Simulation summary

* AuCu3-type YSn3 [Pm-3m]: DFT-PBE ρ 7.01 g/cc, energy relative to competing phases 34 meV per atom, E_coh 3.85 eV/atom, Fermi-level density of states 0.63 per eV per atom
* Li2SiO3 [Cmc2_1, orthorhombic]: r2SCAN+rVV10 ρ 2.58 g/cc, energy relative to competing phases -45 meV per atom, E_coh 5.53 eV/atom; vs experimental value: density = 2.48 g/cm³
* AlKO2 [Ima2, orthorhombic]: DFT-r2SCAN ρ 2.81 g/cc
* MoTe4I [P-1]: rev-vdW-DF2 ρ 6.28 g/cc, energy relative to competing phases -22 meV per atom
* HfLi2I6 [P-31m, trigonal]: r2SCAN+rVV10 ρ 5.19 g/cc, E_coh 3.27 eV/atom
* BaNaK3Sb2 [R3m, rhombohedral]: r2SCAN+rVV10 ρ 3.28 g/cc, energy relative to competing phases 57 meV per atom, E_coh 2.39 eV/atom
* BiNaPo2 [R-3m, rhombohedral]: DFT-r2SCAN ρ 7.61 g/cc, energy relative to competing phases -20 meV per atom, E_coh 2.41 eV/atom
* FeCuTmBaO5 [P4mm, tetragonal]: DFT-r2SCAN ρ 7.41 g/cc, energy relative to competing phases -5 meV per atom
* NaMoF6 [C2/m]: r2SCAN+U ρ 2.92 g/cc, energy relative to competing phases -29 meV per atom
* NbTaHo2C4 [Imma, orthorhombic]: DFT-r2SCAN ρ 10.38 g/cc, energy relative to competing phases 2 meV per atom, Fermi-level density of states 0.15 per eV per atom
* SrSiN2 [R-3m]: DFT-r2SCAN ρ 5.30 g/cc, energy relative to competing phases 792 meV per atom, E_coh 4.61 eV/atom
* RuReB2 [Imm2, orthorhombic]: DFT-r2SCAN ρ 12.42 g/cc, energy relative to competing phases 65 meV per atom, E_coh 6.80 eV/atom, Fermi-level density of states 0.34 per eV per atom
* LuAlO3 [R3c]: DFT-r2SCAN ρ 8.30 g/cc, E_coh 6.85 eV/atom; vs experimental value: LuAlO3 (perovskite, Pnma): density = 8.34 g/cm³ (single crystal)
* YRbCsF5 [C222_1, orthorhombic]: DFT-r2SCAN ρ 4.20 g/cc, energy relative to competing phases 17 meV per atom, E_coh 4.97 eV/atom
* NiSi2P3 [Imm2, orthorhombic]: DFT-r2SCAN ρ 3.35 g/cc, energy relative to competing phases 5 meV per atom, E_coh 4.34 eV/atom, Fermi-level density of states 0.21 per eV per atom
* Zn2CuLi [P4/mmm, tetragonal]: DFT-r2SCAN ρ 6.40 g/cc, energy relative to competing phases 43 meV per atom, E_coh 2.24 eV/atom, Fermi-level density of states 0.23 per eV per atom
* OsScCaH6 [F-43m, cubic]: DFT-r2SCAN ρ 5.47 g/cc, energy relative to competing phases 80 meV per atom, E_coh 3.68 eV/atom, Fermi-level density of states 0.39 per eV per atom
* K4OCl2 [C2/m]: DFT-r2SCAN ρ 2.17 g/cc, energy relative to competing phases 27 meV per atom
* Tl2YO [P4/nmm, tetragonal]: r2SCAN+rVV10 ρ 9.81 g/cc, energy relative to competing phases 25 meV per atom, E_coh 4.69 eV/atom, Fermi-level density of states 0.27 per eV per atom
* HfThTe4I4 [C2, monoclinic]: r2SCAN+rVV10 ρ 6.30 g/cc, energy relative to competing phases 49 meV per atom, E_coh 3.84 eV/atom
* In5Ti2 [Cmmm, orthorhombic]: DFT-r2SCAN ρ 7.17 g/cc, E_coh 3.22 eV/atom, Fermi-level density of states 0.343 per eV per atom
* InSe [C2/m]: r2SCAN+rVV10 ρ 5.52 g/cc, energy relative to competing phases 27 meV per atom, E_coh 3.30 eV/atom; vs experimental value: InSe (phase not stated): density = 5560 kg/m³, or 5.56 g/cm³
* KRbI2O4F4 [P2_1, monoclinic]: r2SCAN+rVV10 ρ 4.16 g/cc, energy relative to competing phases 6 meV per atom, E_coh 3.22 eV/atom
* Re2Sb4O13 [P2_1/c, monoclinic]: r2SCAN+rVV10 ρ 5.81 g/cc, energy relative to competing phases 80 meV per atom, E_coh 4.94 eV/atom